Calculated properties

* cubic Ag2O (space group Pn-3m), (111) surface, 8.2 Å film: PBE+D3(BJ) (remark: doubtful: it includes the strain energy of another functional's geometry) specific surface energy 0.73 J m⁻²
* C54 TiSi2 (space group Fddd), (100) surface, 4.8 Å film: WC (remark: doubtful: it includes the strain energy of another functional's geometry) specific surface energy 2.28 J m⁻²
* CoCu (space group C2/m), (100) surface, 4.1 Å film: GGA-PBE specific surface energy 1.69 J m⁻²
* TiWC (11-20) surface (space group P3m1), 6.0-Å-thick slab: PET-OMAD-S (machine-learned potential) specific surface energy 3.59 J m⁻²
* PVO<sub>4</sub> (100) surface (space group I-4), 5.2-Å-thick slab: GGA-PBE specific surface energy 0.30 J m⁻²
* GaAlB<sub>2</sub>N<sub>4</sub> (11-20) surface (space group P3m1), 7.2-Å-thick slab: MACE-MPA-0 (machine-learned potential) specific surface energy 0.51 J m⁻²
* InGaAlSb<sub>3</sub> (010) surface (space group Cm), 13.3-Å-thick slab: PBE+D3 (remark: doubtful: it includes the strain energy of another functional's geometry) specific surface energy 0.58 J m⁻²
* brookite titanium dioxide (010) surface, 9.3-Å-thick slab: DFT-LDA (remark: doubtful: it includes the strain energy of another functional's geometry) specific surface energy 1.23 J m⁻² [measured: TiO2 (brookite, Pbca): mean surface energy = 1 J/m² (calorimetry)]
* La<sub>2</sub>Ni<sub>2</sub>Ga<sub>3</sub>Al (100) surface (space group Cmmm), 8.5-Å-thick slab: GGA-PBE specific surface energy 1.21 J m⁻²
* CuSe2 (space group Pa-3), (001) surface, 12.1 Å film: GGA-PBE (remark: doubtful: it includes the strain energy of another functional's geometry) specific surface energy 0.07 J m⁻²
* fcc copper (110) surface, 3.8-Å-thick slab: PET-MAD-S 1.6 (machine-learned potential) specific surface energy 1.91 J m⁻² [measured: Cu (Fm-3m): mean surface energy = 1.725 J/m²]
* CaYAsS (110) surface (space group P4/mmm), 11.4-Å-thick slab: GGA-PBE (remark: doubtful: it includes the strain energy of another functional's geometry) specific surface energy 0.54 J m⁻²
* aluminum (Al) (space group Fm-3m), (111) facet, 13.8-Å-thick slab: PET-OMAD-S (machine-learned potential) specific surface energy 0.95 J m⁻² [measured: Al (Fm-3m): mean surface energy = 1.1 J/m² (300 K, approximate)]
* MgScGaO<sub>4</sub> (11-20) surface (space group R3m), 8.2-Å-thick slab: r2SCAN meta-GGA (remark: doubtful: the cells may differ in a second way, such as a distortion that only some of them made, so their differences needn't come from the stated change) specific surface energy 1.37 J m⁻²
* α-titanium (0001) surface (space group P6<sub>3</sub>/mmc), 20.9-Å-thick slab: MEAM (force field) specific surface energy 2.14 J m⁻² [measured: Ti (P63/mmc): mean surface energy = 1.7 J/m²]
* ordered Si<sub>1.5</sub>Ge<sub>0.5</sub>C (100) surface (space group I-4m2), 8.1-Å-thick slab: GGA-PBEsol specific surface energy 1.32 J m⁻²
* La<sub>2</sub>CdSnO<sub>6</sub> (001) surface (space group P2<sub>1</sub>/c), 6.0-Å-thick slab: GGA-PBE (remark: doubtful: it includes the strain energy of another functional's geometry) specific surface energy 0.90 J m⁻²
* TaNi<sub>2</sub> (001) surface (space group I4/mmm), 11.7-Å-thick slab: GGA-PBEsol specific surface energy 2.74 J m⁻²
* ordered GeS<sub>0.5</sub>Te<sub>0.5</sub> (010) surface (space group Cm), 8.0-Å-thick slab: GGA-PBEsol specific surface energy 0.30 J m⁻²
* PZT 50/50 (Pb<sub>2</sub>ZrTiO<sub>6</sub>) (space group Amm2), (010) facet, 16.0-Å-thick slab: GGA-PBEsol specific surface energy 0.80 J m⁻²
* ordered Ta<sub>0.5</sub>Nb<sub>0.5</sub>C (11-20) surface (space group P-6m2), 9.0-Å-thick slab: r2SCAN meta-GGA (remark: doubtful: it includes the strain energy of another functional's geometry) specific surface energy 2.66 J m⁻²
* Pb<sub>6</sub>S<sub>5</sub>Se (100) surface (space group C2/m), 6.4-Å-thick slab: RPBE (remark: doubtful: it includes the strain energy of another functional's geometry) specific surface energy 0.37 J m⁻²
* TiPtSi<sub>2</sub> (100) surface (space group Pmn2<sub>1</sub>), 5.3-Å-thick slab: GGA-PBE specific surface energy 1.69 J m⁻²
* hexagonal germanium dioxide (0001) surface, 11.4-Å-thick slab: r2SCAN meta-GGA specific surface energy 0.71 J m⁻²
* WC-type molybdenum phosphide (11-20) surface, 6.4-Å-thick slab: GGA-PBE (remark: doubtful: it includes the strain energy of another functional's geometry) specific surface energy 2.34 J m⁻²
* Ga2NAs (space group P3m1), (11-20) surface, 5.4 Å film: RPBE (remark: doubtful: it includes the strain energy of another functional's geometry) specific surface energy 0.19 J m⁻²
* SnSi<sub>2</sub>CGe<sub>2</sub> (100) surface (space group Imm2), 3.6-Å-thick slab: GGA-PBEsol specific surface energy 0.73 J m⁻²
* W2C (space group Pbcn), (001) surface, 5.2 Å film: r2SCAN meta-GGA (remark: doubtful: it includes the strain energy of another functional's geometry) specific surface energy 3.15 J m⁻²
* MoGeSi (010) surface (space group Cmmm), 16.2-Å-thick slab: GGA-PBEsol (remark: doubtful: it includes the strain energy of another functional's geometry) specific surface energy 1.96 J m⁻²
* Si<sub>5</sub>CGe<sub>4</sub> (100) surface (space group Imm2), 3.7-Å-thick slab: MACE-MPA-0 (machine-learned potential) specific surface energy 0.73 J m⁻²
* wurtzite InP (space group P63mc), (10-10) surface, 10.9 Å film: GGA-PBE specific surface energy 0.51 J m⁻² [measured: InP (F-43m): surface energy = 0.86 J/m² ((110) face, fracture surface energy)]
* YTh<sub>3</sub> (111) surface (space group Pm-3m), 5.7-Å-thick slab: GGA-PBEsol specific surface energy 1.10 J m⁻²